Simulation summary

Crystal, Symmetry, System, Functional, Remark, Minimum site-exchange energy of two unlike atoms [eV]
AgIn₃Sb₂Te₂, "P-4m2, No. 115", elements: metals, r2SCAN+rVV10, -, 0.48
half-Heusler ZrCoSb, -, elements: metals, DFT (r2SCAN), another defect is cheaper, 5.72
InSbS, "C2/m, No. 12", -, r2SCAN+rVV10, -, 1.58
Cu₂ZnSnTe₂Se₂, "C2, No. 5", -, DFT (r2SCAN), -, 0.11
La₂ZnSb₄, "P-4m2, No. 115", -, r2SCAN+rVV10, -, 2.19
YMn2Si2, I4/mmm, -, DFT (r2SCAN), -, 2.42
Mg₄TiN₄, "P-1, No. 2", -, hybrid DFT (HSE06), -, 1.28
Tb₂SnTe, "I4₁/amd, No. 141", -, DFT (r2SCAN), -, 0.29
Ag₂CdSnSeS₃, "Pc, No. 7", elements: metals, hybrid DFT (HSE06), -, 0.26
CaLaGa, "P6₃/mmc, No. 194", -, DFT (r2SCAN), -, 0.62
Sc5Ni2Bi, I4/mcm, -, DFT (r2SCAN), -, 1.16
Hf₂AlN MAX phase, -, elements: metals, DFT (r2SCAN), -, 2.76
chalcopyrite CdSiAs₂, "I-42d, No. 122", -, hybrid DFT (HSE06), -, 1.83
Ca₂ZnN₂, "I4/mmm, No. 139", -, DFT (r2SCAN), -, 3.70
CoBe3, P4/mmm, -, DFT (r2SCAN), -, 0.88
NaRhBi, "Pnma, No. 62", elements: metals, DFT (r2SCAN), -, 1.91
K₂CdSnTe₄, "I-42m, No. 121", -, DFT (r2SCAN), -, 0.65
Y₂Rh₂Ga, "Immm, No. 71", elements: metals, DFT (r2SCAN), -, 1.32
Ca₄ZrN₄, "P-1, No. 2", -, DFT (r2SCAN), -, 1.45
Hf₃Te₂, "I4/mmm, No. 139", -, r2SCAN+rVV10, -, 3.55
ScCd3, P63/mmc, -, DFT (r2SCAN), -, 1.34
BaMgO₂, "P3₁21, No. 152", -, DFT (r2SCAN), -, 3.19
β-CoSn₃, -, -, DFT (r2SCAN), -, 2.13
Y₂Ni₉Ga, "Cmmm, No. 65", -, DFT (r2SCAN), -, 0.06
SmCuCd, "P-62m, No. 189", -, DFT (r2SCAN), -, 0.53
Fe₃Ni₂, "I4/mmm, No. 139", elements: metals, DFT (r2SCAN), -, 0.32
Cu₂MgSiSeS₃, "Cm, No. 8", -, DFT (r2SCAN), -, 0.38
Fe₄CoAl₂, "R-3m, No. 166", elements: metals, DFT (r2SCAN), -, -0.44
Sc₂Sn₃, "P-1, No. 2", -, DFT (r2SCAN), -, 0.87
FeNiSi, "Pnma, No. 62", -, DFT (r2SCAN), -, 0.48
Sc3Ga, P63/mmc, -, DFT (r2SCAN), -, 1.82
Bi2SiO5, Cmc21, -, r2SCAN+rVV10, -, 2.54